Computed values

| crystal | symmetry | system | functional | remark | HSE06-calculated migration energy Em of Cu_i along the easiest route [eV] |
|---|---|---|---|---|---|
| MnGe2O6 | P42/mnm | ion: Cu, by: interstitial, directions: 1 | a search for hops corrected in HSE06 (with a learned potential, which alone relaxed some or all structures) | - | 0.406 |
| Y2Ge2O7 | P43212 | ion: Cu, by: interstitial, directions: 1 | a search for hops corrected in HSE06 (with a learned potential, which alone relaxed some or all structures) | - | 1.296 |
| Ga3AlN4 | Pm | - | a search for hops corrected in HSE06 (with a learned potential, which alone relaxed some or all structures) | - | 0.728 |
| wurtzite GaN | P63mc | ion: Cu, by: interstitial, directions: 1 | a search for hops corrected in HSE06 (with a learned potential, which alone relaxed some or all structures) | - | 0.747 |
| ZnMnTi2O6 | R3 | ion: Cu, by: interstitial, directions: 1 | a search for hops corrected in HSE06 (with a learned potential, which alone relaxed some or all structures) | - | 0.281 |
| perovskite SrSnO3 | Pnma | ion: Cu, by: interstitial, directions: 1 | a search for hops corrected in HSE06 (with a learned potential, which alone relaxed some or all structures) | - | 0.91 |
| orthorhombic perovskite BaCeO3 | Pnma | ion: Cu, by: interstitial, directions: 1 | HSE06 (on a learned potential's structures, which DFT didn't relax again where its forces were small, with any size correction from that potential's own relaxations, and in HSE06's lattice) | - | 0.936 |
| rhombohedral BiFeO3 | - | - | HSE06 (on a learned potential's structures, which DFT didn't relax again where its forces were small, with any size correction from that potential's own relaxations, and in HSE06's lattice) | - | 0.842 |
| cubic spinel ZnGa2O4 | - | - | HSE06 (on a learned potential's structures, which DFT didn't relax again where its forces were small, with any size correction from that potential's own relaxations, and in HSE06's lattice) | - | 0.202 |
| Ca6TiO8 | Fm-3m | ion: Cu, by: interstitial, directions: 1 | a search for hops corrected in HSE06 (with a learned potential, which alone relaxed some or all structures) | - | 3.26 |
| triclinic NiV2O6 | - | - | HSE06 (on a learned potential's structures, which DFT didn't relax again where its forces were small, with any size correction from that potential's own relaxations, and in HSE06's lattice) | here with no correction for the supercell's size | 1.225 |
| InGa7O12 | P-1 | - | HSE06 (on a learned potential's structures, which DFT didn't relax again where its forces were small, with any size correction from that potential's own relaxations, and in HSE06's lattice) | - | 0.379 |
| HfSiO4 | I41/amd | - | a search for hops corrected in HSE06 (with a learned potential, which alone relaxed some or all structures) | - | 0.019 |
| Y6VO12 | R-3 | - | a search for hops corrected in HSE06 (with a learned potential, which alone relaxed some or all structures) | here with no correction for the supercell's size | 1.911 |
| BiTaO4 | Pnna | - | HSE06 (on a learned potential's structures, which DFT didn't relax again where its forces were small, with any size correction from that potential's own relaxations, and in HSE06's lattice) | here with no correction for the supercell's size | 0.647 |
| wurtzite CoO | P63mc | - | HSE06 (on a learned potential's structures, which DFT didn't relax again where its forces were small, with any size correction from that potential's own relaxations, and in HSE06's lattice) | - | 0.432 |